DFT results

With r2SCAN + spin-orbit coupling, we obtain for MnFeGa (Pnma) an orbital moments (spins along a, Mn) of 0.016 μB, an orbital moments (spins along a, Fe) of 0.044 μB, an orbital moments (spins along a, Ga) of 0.001 μB, an orbital moments (spins along c, Mn) of 0.013 μB, an orbital moments (spins along c, Fe) of 0.045 μB and an orbital moments (spins along c, Ga) of -0.003 μB. With r2SCAN + spin-orbit coupling, we obtain for FeCo14Ga (Cmmm) an orbital moments (spins along a, Fe) of 0.054 μB and an orbital moments (spins along c, Fe) of 0.049 μB. With r2SCAN + spin-orbit coupling, we obtain for CrRuIr2 (Pmm2) an orbital moments (spins along c, Ru) of 0.040 μB and an orbital moments (spins along a, Ru) of 0.055 μB. With r2SCAN + spin-orbit coupling, we obtain for AlCrF6 (P-31c) an orbital moments (spins along c, Cr) of -0.026 μB and an orbital moments (spins along [1 −1 0], Cr) of -0.026 μB. Calculations on MgVBr4 (P2/m) with r2SCAN + spin-orbit coupling yield an orbital moments (spins along [−0.55 0 1], V) of -0.005 μB and an orbital moments (spins along [1 0 0.61], V) of -0.006 μB. With r2SCAN + spin-orbit coupling, we obtain for Hf2VPt9 (P4/mmm) an orbital moments (spins along c, V) of 0.037 μB and an orbital moments (spins along a, V) of 0.014 μB. With r2SCAN + spin-orbit coupling, we obtain for SnVS2 (R-3m) an orbital moments (spins along [0.05 0.11 1], V) of -0.030 μB. With r2SCAN + spin-orbit coupling, we obtain for CrFeCo2 (P4/mmm) an orbital moments (spins along c, Fe) of 0.046 μB and an orbital moments (spins along a, Fe) of 0.051 μB. Calculations on HfMnAs (Pnma) with r2SCAN + spin-orbit coupling yield an orbital moments (spins along a, Hf) of 0.014 μB, an orbital moments (spins along a, Mn) of 0.047 μB and an orbital moments (spins along b, Mn) of 0.047 μB. Calculations on FeNiPt2 (I4/mmm) with r2SCAN + spin-orbit coupling yield an orbital moments (spins along c, Fe) of 0.082 μB, an orbital moments (spins along c, Ni) of 0.038 μB, an orbital moments (spins along c, Pt) of 0.088 μB, an orbital moments (spins along a, Fe) of 0.084 μB, an orbital moments (spins along a, Ni) of 0.022 μB and an orbital moments (spins along a, Pt) of 0.094 μB. Calculations on NiRh4Pt5 (Pmmm) with r2SCAN + spin-orbit coupling yield an orbital moments (spins along b, Ni) of 0.042 μB and an orbital moments (spins along c, Ni) of 0.027 μB. With r2SCAN + spin-orbit coupling, we obtain for Pd2Pt3Ag (P-3m1) an orbital moments (spins along c, Pd) of 0.035 μB and an orbital moments (spins along a, Pd) of -0.007 μB. With r2SCAN + spin-orbit coupling, we obtain for YFe4Sn6 (I-42m) an orbital moments (spins along c, Fe) of 0.063 μB and an orbital moments (spins along a, Fe) of 0.077 μB. Calculations on TaFeRuIr (Pmmm) with r2SCAN + spin-orbit coupling yield an orbital moments (spins along a, Fe) of 0.056 μB. With r2SCAN + spin-orbit coupling, we obtain for ScMn2BC (Cmcm) an orbital moments (spins along a, Sc) of -0.001 μB, an orbital moments (spins along a, Mn) of 0.003 μB, an orbital moments (spins along b, Sc) of -0.002 μB and an orbital moments (spins along b, Mn) of 0.010 μB. Calculations on SrPbMnBr6 (P-31c) with r2SCAN + spin-orbit coupling yield an orbital moments (spins along c, Mn) of 0.013 μB and an orbital moments (spins along [1 −1 0], Mn) of 0.013 μB.